Computed values

1. amorphous oxide of In and Zn in the atomic ratio 2:1, In atom (bonded to 6 O; 4.00 Å from the defect) at an O vacancy holding one H (charge -1; as H on metal; the missing O was bonded to 3 In and 1 Zn; nearest metals In at 1.8 Å, In at 2.0 Å, Zn at 2.1 Å, In at 3.2 Å and In at 3.4 Å): HSE06 on r2SCAN geometries (remark: such values missed their lab check, which had only other elements; a learned potential made the glass; it may ionize in a larger cell; metals trap two of the electrons, and in HSE06 such forms are almost never as stable as charge +1; includes a lasting rearrangement of the glass) indium-115 quadrupolar coupling C_Q -159 MHz
2. low-density amorphous InGaZnO$_4$ (4.75 g/cm³), In atom (with a share of the trapped electrons; neighbours O at 2.07, 2.30 and 2.31 Å; nearest metal In at 2.80 Å; 1.41 Å from the defect) at an O vacancy holding one H (charge -1; as H on metal; the missing O was bonded to 2 In and 1 Zn; nearest metals In at 1.4 Å, In at 2.4 Å, Zn at 2.6 Å, Ga at 3.1 Å and In at 3.7 Å): LAK on r2SCAN geometries (remark: such values missed their lab check, which had only other elements; a learned potential made the glass; metals trap two of the electrons, and in HSE06 such forms are almost never as stable as charge +1) indium-115 quadrupolar coupling C_Q -408 MHz, asymmetry parameter of the nuclear quadrupole interaction 0.17
3. amorphous In2O3, In atom (bonded to 6 O; 2.54 Å from the defect) at interstitial H (charge -1; as H on metal; nearest metals In at 1.8 Å, In at 2.3 Å, In at 2.5 Å, In at 2.5 Å and In at 3.2 Å): LAK on r2SCAN geometries (remark: such values missed their lab check, which had only other elements; a learned potential made the glass; usually not the lowest form at this charge) indium-115 quadrupolar coupling C_Q 199 MHz
4. amorphous In-Ga-Zn oxide (In:Ga:Zn = 10:1:1), In atom (bonded to 6 O; 3.92 Å from the defect) at interstitial H (charge -1; as H on metal; nearest metals In at 1.8 Å, In at 2.1 Å, Ga at 2.9 Å, In at 3.6 Å and In at 3.7 Å): LAK on r2SCAN geometries (remark: such values missed their lab check, which had only other elements; a learned potential made the glass; usually not the lowest form at this charge) indium-115 quadrupolar coupling C_Q 174 MHz
5. amorphous 1:1:4 indium-gallium-zinc oxide, In atom (with a share of the trapped electrons; neighbours O at 2.05, 2.06 and 2.08 Å; nearest metal In at 2.66 Å; 2.49 Å from the defect) at interstitial H (charge -1; as a hydroxyl; nearest metals Zn at 2.2 Å, Zn at 2.3 Å, In at 2.5 Å, Zn at 2.7 Å and Zn at 2.9 Å): LAK on r2SCAN geometries (remark: such values missed their lab check, which had only other elements; a learned potential made the glass; metals trap two of the electrons, and in HSE06 such forms are almost never as stable as charge +1; includes a lasting rearrangement of the glass) indium-115 quadrupolar coupling C_Q -205 MHz, asymmetry parameter of the nuclear quadrupole interaction 0.31
6. amorphous 5:1:3 indium-gallium-zinc oxide, In atom (neighbours O at 2.04, 2.20, 2.21, 2.35 and 2.43 Å; H at 1.89 Å; nearest metal Zn at 3.18 Å; 1.89 Å from the defect) at an O vacancy holding one H (charge +1; as H on metal; the missing O was bonded to 3 In and 1 Zn; nearest metals Zn at 1.6 Å, In at 2.1 Å, In at 2.6 Å, Zn at 3.0 Å and In at 3.0 Å): LAK on r2SCAN geometries (remark: such values missed their lab check, which had only other elements; a learned potential made the glass) indium-115 quadrupolar coupling C_Q -281 MHz, asymmetry parameter of the nuclear quadrupole interaction 0.68
7. amorphous oxide of In and Ga in the atomic ratio 2:1, In atom (bonded to 6 O; 3.77 Å from the defect) at an O vacancy (charge +2; the missing O was bonded to 2 In and 1 Ga; nearest metals Ga at 1.8 Å, In at 2.5 Å, In at 2.6 Å, In at 2.9 Å and In at 3.4 Å): LAK on r2SCAN geometries (remark: such values missed their lab check, which had only other elements; a learned potential made the glass; includes a lasting rearrangement of the glass) indium-115 quadrupolar coupling C_Q -164 MHz
8. amorphous In-Ga-Zn oxide (In:Ga:Zn = 1:2:1), In atom (bonded to 6 O; 3.54 Å from the defect) at an O vacancy (charge +2; the missing O was bonded to 1 In and 2 Ga; nearest metals Ga at 2.1 Å, In at 2.4 Å, Ga at 2.5 Å, Ga at 3.2 Å and Ga at 3.4 Å): LAK on r2SCAN geometries (remark: such values missed their lab check, which had only other elements; a learned potential made the glass) indium-115 quadrupolar coupling C_Q 320 MHz
9. amorphous In-Ga oxide (In:Ga = 3:1), In atom (bonded to 5 O; to 6 O without the defect; 3.58 Å from the defect) at an O vacancy (charge 0; the missing O was bonded to 4 In; nearest metals In at 1.9 Å, In at 2.1 Å, In at 2.3 Å, In at 3.0 Å and Ga at 3.2 Å): HSE06 on r2SCAN geometries (remark: such values missed their lab check, which had only other elements; a learned potential made the glass; it may ionize in a larger cell) indium-115 quadrupolar coupling C_Q 277 MHz
10. amorphous oxide of In and Ga in the atomic ratio 1:1, In atom (bonded to 6 O; to 5 O without the defect; 2.61 Å from the defect) at an O vacancy (charge +2; the missing O was bonded to 2 In and 1 Ga; nearest metals In at 2.1 Å, Ga at 2.5 Å, In at 2.6 Å, In at 3.2 Å and In at 3.3 Å): DFT-r2SCAN (remark: such values missed their lab check, which had only other elements; a learned potential made the glass; includes a lasting rearrangement of the glass) indium-115 quadrupolar coupling C_Q 184 MHz, asymmetry parameter of the nuclear quadrupole interaction 0.81
11. amorphous 4:1:1 indium-gallium-zinc oxide, In atom (bonded to 5 O at 2.10 to 2.29 Å), quenched structure 4, no defects: HSE06 on r2SCAN geometries (remark: such values missed their lab check, which had only other elements; a learned potential made the glass) indium-115 quadrupolar coupling C_Q 235 MHz
12. amorphous oxide of In and Ga in the atomic ratio 1:5, In atom (bonded to 6 O at 2.05 to 2.54 Å), quenched structure 2, no defects: r2SCAN with semicore states (remark: such values missed their lab check, which had only other elements; a learned potential made the glass) indium-115 quadrupolar coupling C_Q -267 MHz
13. amorphous oxide of In and Zn in the atomic ratio 1:1, In atom (bonded to 5 O and 1 H; to 6 O without the defect; 2.15 Å from the defect) at an O vacancy holding two H (charge +2; as one H on metal and a hydroxyl; the missing O was bonded to 3 In and 1 Zn; nearest metals Zn at 1.9 Å, In at 2.2 Å, In at 2.2 Å, In at 2.7 Å and Zn at 3.3 Å): LAK on r2SCAN geometries (remark: such values missed their lab check, which had only other elements; a learned potential made the glass; the structure isn't a minimum in HSE06) indium-115 quadrupolar coupling C_Q -135 MHz
14. amorphous In-Ga-Zn oxide (In:Ga:Zn = 3:1:2), In atom (bonded to 4 O; 3.50 Å from the defect) at interstitial H (charge +1; as a hydroxyl; nearest metals Ga at 2.7 Å, In at 2.8 Å, In at 2.8 Å, In at 2.8 Å and Zn at 2.9 Å): HSE06 on r2SCAN geometries (remark: such values missed their lab check, which had only other elements; a learned potential made the glass; includes a lasting rearrangement of the glass) indium-115 quadrupolar coupling C_Q 196 MHz
15. amorphous 2:1:3 indium-gallium-zinc oxide, In atom (bonded to 5 O; to 6 O without the defect; 2.19 Å from the defect) at an O vacancy (charge +2; the missing O was bonded to 2 In and 1 Zn; nearest metals Zn at 2.1 Å, In at 2.2 Å, In at 2.3 Å, In at 3.3 Å and Zn at 3.5 Å): DFT-r2SCAN (remark: such values missed their lab check, which had only other elements; a learned potential made the glass; the sign means little, as η is near 1) indium-115 quadrupolar coupling C_Q -194 MHz, asymmetry parameter of the nuclear quadrupole interaction 0.93
16. amorphous In-Zn oxide (In:Zn = 1:3), In atom (with a share of the trapped electrons; neighbours O at 2.11, 2.24, 2.26 and 2.44 Å; nearest metal Zn at 2.74 Å; 1.89 Å from the defect) at an O vacancy (charge 0; the missing O was bonded to 1 In and 3 Zn; nearest metals Zn at 1.7 Å, In at 1.9 Å, Zn at 2.1 Å, Zn at 2.4 Å and Zn at 3.2 Å): HSE06 on r2SCAN geometries (remark: such values missed their lab check, which had only other elements; a learned potential made the glass; it may ionize in a larger cell) indium-115 quadrupolar coupling C_Q -243 MHz, asymmetry parameter of the nuclear quadrupole interaction 0.20
17. amorphous 2:1:2 indium-gallium-zinc oxide, In atom (bonded to 5 O and 1 H; to 5 O without the defect; 1.83 Å from the defect) at interstitial H (charge -1; as H on metal; nearest metals Zn at 1.8 Å, In at 1.8 Å, Zn at 3.0 Å, Ga at 3.0 Å and In at 3.0 Å): HSE06 on r2SCAN geometries (remark: such values missed their lab check, which had only other elements; a learned potential made the glass; usually not the lowest form at this charge; includes a lasting rearrangement of the glass) indium-115 quadrupolar coupling C_Q 224 MHz
18. amorphous 2:1:1 indium-gallium-zinc oxide, In atom (bonded to 6 O; 3.71 Å from the defect) at an O vacancy (charge 0; the missing O was bonded to 2 In, 1 Ga and 1 Zn; nearest metals Ga at 1.7 Å, In at 2.0 Å, In at 2.2 Å, Zn at 2.2 Å and Zn at 3.1 Å): LAK on r2SCAN geometries (remark: such values missed their lab check, which had only other elements; a learned potential made the glass; it may ionize in a larger cell) indium-115 quadrupolar coupling C_Q -265 MHz
19. amorphous 1:1:2 indium-gallium-zinc oxide, In atom (bonded to 6 O; 3.88 Å from the defect) at interstitial H (charge -1; as H on metal; nearest metals Zn at 1.7 Å, Zn at 1.7 Å, Zn at 2.7 Å, In at 2.9 Å and Zn at 3.0 Å): HSE06 on r2SCAN geometries (remark: such values missed their lab check, which had only other elements; a learned potential made the glass; usually not the lowest form at this charge) indium-115 quadrupolar coupling C_Q 243 MHz